Calculated properties

At the HSE06 hybrid DFT level, a (100) slab of La₂Pd₂Ge in P4/mbm (slab thickness = 11.3 Å) (remark: doubtful) shows a near-Fermi-level density of states (DOS, window half-width ≈ 0.2 eV) of 0.401 states/eV per atom.
According to r2SCAN+SOC, a (010) slab of BaCaZn in C2/m (slab thickness = 4.4 Å) has a near-Fermi-level density of states (DOS, window half-width ≈ 0.2 eV) of 1.365 states/eV per atom.
At the r2SCAN meta-GGA level, a slab model of the (100) surface of TiNiSi₂ (thickness ≈ 11 Å, indices referred to the ordered cell) shows a near-Fermi-level density of states (DOS, window half-width ≈ 0.2 eV) of 0.704 states/eV per atom.
According to LDA (VWN), PtPb₂ in I4/mcm has a near-Fermi-level density of states (DOS, window half-width ≈ 0.2 eV) of 0.522 states/eV per atom.
At the HSE06 hybrid DFT level, the (100) surface of Ba2Mn3As2O2 in I4/mmm (7.8 Å film) (remark: not the ground state) shows a near-Fermi-level density of states (DOS, window half-width ≈ 0.2 eV) of 0.197 states/eV per atom, a spin polarisation in the vicinity of the Fermi level of 53.65 % and a maximum site-projected spin moment of 4.121 Bohr magnetons.
According to HSE06 hybrid DFT, a slab model of the (001) surface of YZn₃ (approx. thickness 10 Å, Li instead of the outermost Zn) has a near-Fermi-level density of states (DOS, window half-width ≈ 0.2 eV) of 0.448 states/eV per atom.
At the GGA-PBEsol level, V₄MnAl in P4/mmm shows a near-Fermi-level density of states (DOS, window half-width ≈ 0.2 eV) of 1.119 states/eV per atom, an arithmetic mean of the Voigt and Reuss shear moduli of 65.21 GPa, a polycrystalline Young's modulus (Hill) of 175.8 GPa, an elastic stiffness coefficient c11 of 282.3 GPa, an elastic stiffness coefficient c12 of 149.7 GPa and an elastic stiffness coefficient c13 of 159.9 GPa.
At the GGA-PBEsol level, the (100) surface of YCo2Ge2 in P4/nmm (6.0 Å film) shows a near-Fermi-level density of states (DOS, window half-width ≈ 0.2 eV) of 0.725 states/eV per atom.
According to r2SCAN+SOC, a (110) slab of Y₂PdGa in P4/mmm (slab thickness = 7.4 Å) (remark: doubtful) has a near-Fermi-level density of states (DOS, window half-width ≈ 0.2 eV) of 0.852 states/eV per atom.
At the r2SCAN+rVV10 level, a (311) slab of fluorite-type PtSn₂ in Fm-3m (slab thickness = 9.7 Å) shows a near-Fermi-level density of states (DOS, window half-width ≈ 0.2 eV) of 0.394 states/eV per atom.
At the r2SCAN-L level, the (001) surface of TaW6 in I4/mmm (11.1 Å film) shows a near-Fermi-level density of states (DOS, window half-width ≈ 0.2 eV) of 1.041 states/eV per atom.
At the HISS level, a (100) slab of BaMgAg₂In in I-4m2 (slab thickness = 9.0 Å) shows a near-Fermi-level density of states (DOS, window half-width ≈ 0.2 eV) of 0.430 states/eV per atom.